Calculations on a self-trapped hole (STH) in triclinic C₁₄H₁₄N₁₂O₆Zn [#2] with r2SCAN+rVV10 yield a trapping energy of 0.51 eV, a level above valence band of 1.72 eV and a distortion energy of 1.21 eV.
With HSE06, we obtain for the (0 0 1) surface plane of triclinic AlVO₄ (aluminum vanadate) [#2] (terminated by 3 O, with Al beneath, from the bulk band edges) an electron affinity of 4.12 eV.
With DD-RSH-CAM, we obtain for V_{N} in rhombohedral Sr₂O(CN₂) [#166] (remark: further charges may be stable) a transition level above valence band (+1/0) of 5.10 eV, a transition level below conduction band (+1/0) of 1.29 eV, a transition level above valence band (0/-1) of 5.67 eV, a transition level below conduction band (0/-1) of 0.72 eV, a transition level above valence band (-1/-3) of 6.17 eV and a transition level below conduction band (-1/-3) of 0.22 eV.
Calculations on a neutral O vacancy in Sr3WO6 [Cc] (site 4a at 0.34 0.24 0.17, O-rich) with r2SCAN yield a formation energy of 5.57 eV.
With r2SCAN+U, we obtain for trigonal Ca₂VO₃(101̄0) surface [#164] (CaO-terminated, with VO beneath, from the bulk band edges) an ionization energy of 3.63 eV.
Calculations on monoclinic MgV₂I₆ [#12] with r2SCAN+U+rVV10 yield a layer electron affinity of 2.96 eV, a layer thickness between outermost nuclei of 3.32 Å, a layer strain when freed of 0.0 %, a layer spacing in the crystal of 6.82 Å and a shortest contact between layers of 4.20 Å.
With DD-RSH-CAM, we obtain for V_{O} in monoclinic CaGeSiO₅ [#15] (on the 8f position with (x, y, z) = (0.19, 0.43, 0.91)) a transition level above valence band (+2/0) of 5.19 eV, a transition level below conduction band (+2/0) of 2.49 eV, a transition level above valence band (0/-1) of 6.83 eV, a transition level below conduction band (0/-1) of 0.86 eV, a transition level above valence band (-1/-2) of 7.07 eV and a transition level below conduction band (-1/-2) of 0.61 eV.
Calculations on orthorhombic SrPdIn(1 0 0) surface [#62] (Sr-terminated, with In beneath) with r2SCAN yield a surface energy of 0.88 J/m2.
With HSE06, we obtain for diffusion of the Se_{P}-V_{P} complex in GaP (gallium phosphide) (charge state +2) (remark: The guest and the vacancy have formal charges of one sign, so they may repel, and be kept together only by the definition; The lowest form's or the saddle's largest moves, in the smaller cell and then in HSE06, add up to over 0.8 Å, so HSE06's value is less sure) a migration barrier (in all three dimensions) of 2.96 eV.
With r2SCAN with HSE06 band edges, we obtain for Oᵢ in monoclinic La₂ZnPtO₆ [#14] (in the growth limit that most favours this defect) (remark: further charges may be stable) a formation energy with Fermi level in mid gap of 2.81 eV.
Calculations on cubic ZrNi₄In(1 1 0) surface [#216] (terminated by 2 Ni, with ZrNi₂In beneath) with r2SCAN yield a work function of 4.25 eV.
With PBE0, we obtain for the Y_{Zr}–V_{O} pair in m-zirconia (remark: at or just beyond a band edge in HSE06) a transition level above valence band (-1/-2) of 5.65 eV and a transition level below conduction band (-1/-2) of 0.32 eV.
Calculations on tetragonal Sr₂Mn₃As₂O₂ [#139] with r2SCAN yield a nearest neighbours (Mn–O) of 2.06 Å, a nearest neighbours (Mn–As) of 2.55 Å and a nearest neighbours (Sr–O) of 2.63 Å.
With r2SCAN, we obtain for the (010) surface of Eu8In3 [P-1] (ending in half a plane of Eu over In) a work function of 2.92 eV.
With HSE06, we obtain for Srᵢ in orthorhombic Sr₂PO₃N [#62] (remark: further charges may be stable) a transition level above valence band (+2/+1) of 3.91 eV, a transition level below conduction band (+2/+1) of 1.34 eV, a transition level above valence band (+1/0) of 4.46 eV and a transition level below conduction band (+1/0) of 0.79 eV.
With r2SCAN+rVV10, we obtain for the (114) surface of Mg4TeSe2S [P-4m2] (ending in Mg2Se over TeS, from the bulk band edges) an electron affinity of 3.27 eV.
With HSE06, we obtain for Bi on Te's site in BiTeI [P21/m] (remark: further charges may be stable) a transition level above valence band (+3/0) of 0.35 eV, a transition level below conduction band (+3/0) of 1.38 eV, a transition level above valence band (0/-1) of 0.58 eV and a transition level below conduction band (0/-1) of 1.15 eV.
Calculations on Seᵢ in tetragonal Zn₂SnSe₄ [#82] (in the growth limit that most favours this defect) with r2SCAN+rVV10 with HSE06 band edges yield a formation energy with Fermi level at valence band top (charge +3) of 1.42 eV, a formation energy with Fermi level at valence band top (charge +2) of 0.92 eV, a formation energy with Fermi level at valence band top (charge +1) of 1.45 eV, a formation energy with Fermi level at valence band top (charge 0) of 1.97 eV, a formation energy with Fermi level at valence band top (charge -1) of 4.08 eV and a formation energy with Fermi level at valence band top (charge -2) of 5.91 eV.
With r2SCAN, we obtain for cubic CoNi₃Si₈(1 0 0) surface [#221] (terminated by half a layer of Ni, with 4 Si beneath) a tensile surface stress averaged over directions of 0.5 N/m.
With r2SCAN with HSE06 band edges, we obtain for F on O's site in BiB2O4F [P32] (site 3a at 0.15 0.59 0.31) (remark: further charges may be stable) a zero phonon line (hole capture at charge -1) of 3.87 eV, a relaxation energy (hole capture at charge -1) of 1.20 eV, a mean phonon energy (hole capture at charge -1) of 47 meV, a classical barrier to nonradiative capture (hole capture at charge -1) of 1.49 eV, an emission peak if radiative (hole capture at charge -1) of 2.67 eV and an emission width at 300 K (hole capture at charge -1) of 0.66 eV.
With r2SCAN, we obtain for the Y_{Hf}–Y_{Hf} pair in monoclinic HfZrO₄ (HZO) [#7] (alloy in an ordered configuration) (remark: the host may rearrange around Y_Hf–Y_Hf(+2); the host may rearrange around Y_Hf–Y_Hf(+1)) a transition level above valence band (+2/+1) of -0.43 eV.
Calculations on C on As's site in orthorhombic SiAs2 [Pbam] (site 4h at 0.05 0.89 0.5) with r2SCAN+rVV10 with HSE06 band edges yield a transition level above valence band (0/-1) of 0.31 eV and a transition level below conduction band (0/-1) of 1.19 eV.
Calculations on Na vacancy in NaLaGa4S8 [Fddd] (in the growth that favours it most) with r2SCAN with HSE06 band edges (remark: further charges may be stable) yield a formation energy with Fermi level at valence band top (charge +1) of 1.52 eV, a formation energy with Fermi level at valence band top (charge 0) of 1.31 eV and a formation energy with Fermi level at valence band top (charge -1) of 1.83 eV.
Calculations on a neutral Ni vacancy in Ni3P [I-4] (site 8g at 0.03 0.13 0.23, Ni-rich) with r2SCAN yield a formation energy of 0.69 eV.